First-principles data

At the DFT-r2SCAN level, interstitial H in non-crystalline In-Zn oxide of metal ratio In:Zn = 1:5 (charge state q = +1, hydroxyl with r(O–Zn) = 2.05, 2.14, 2.17 Å and r(H···O) = 2.4 Å to the next O) (remark: a learned potential made the glass; this method's wavenumbers just missed their lab check) shows a harmonic O-H stretch wavenumber of 3644 cm-1, a O-H bond length of 0.971 Å and a Bader charge of H of 0.55 e.